the study of doping limits (r2SCAN, against HSE06's band edges) run on ordered In0.75Al0.25P [P-43m] finished: n-type doping limit below the conduction band minimum = -0.45 eV, p-type doping limit above the VBM = -0.15 eV, minimum of the electron and hole doping limits = -0.45 eV
r²SCAN run on Be3CCr3(110) surface [Fd-3m] finished: specific surface energy = 2.8 J/m²
r²SCAN run on YZrRe2Os2 [C2/m], (110) surface finished: WF = 3.4 eV
r2SCAN+rVV10 run on α-GeSe [Pnma] finished: D_calc = 5.32 g/cm^3, energy above the convex hull of competing phases = 29 meV per atom, E_coh = 3.59 eV/atom; vs experimental value: density = 5.52 g/cm³ (orthorhombic), cohesive energy = 3.33 eV per atom (heats of formation)
r²SCAN run on KOSc2Te2 [P4/mmm] finished: D_calc = 4.31 g/cm^3, E_coh = 4.73 eV/atom, DOS at EF = 0.404 per eV per atom
r²SCAN run on ordered MgTe0.5Se0.5(01-18) surface [R3m] finished: specific surface energy = 0.4 J/m²
RPBE run on As2CsOTi2(001) surface [Amm2] finished: E_ads of CO (RPBE) = -0.16 eV
the study of doping limits (r2SCAN, against HSE06's band edges) run on Cu2In2S5Zn [Cm] finished: n-type doping limit below the conduction band minimum = 0.20 eV, p-type doping limit above the VBM = 0.12 eV
LDA run on Nb10ZnAl4 [P42/mnm], compare: mixture finished: LDA-calculated energy gap = 0.00 eV
HSE06 run on AlKTe2 [Fdd2] finished: calculated minimum direct energy gap = 3.04 eV, calculated band gap with SOC = 2.89 eV
r²SCAN run on BiO4Re [Cmcm] finished: compression modulus = 147 GPa
HSE06 run on calcite-type gallium borate finished: smallest HSE06 direct gap between the first and second conduction bands near the band edge (up to 5 eV) = 2.19 eV
r²SCAN run on AlB2Mo2(001) surface [I-4m2] finished: WF = 3.4 eV
r2SCAN+U+rVV10 run on CoHPO3·H2O [Pnma] finished: calculated energy band gap = 3.5 eV
r2SCAN+U run on Ag8F48Mn7Te [P1] (remark: the magnetic order is undecided) finished: highest magnetic moment on any atom = 2.54 μB, volume magnetization μ0M = 0.21 T, absolute value of the spin polarization at EF = 100 %, ferromagnetic stabilization energy relative to the lowest competing magnetic order = -10 meV per magnetic atom
HSE06 run on MgMo6S16V2 [Pnnm] finished: calculated energy band gap = 1.3 eV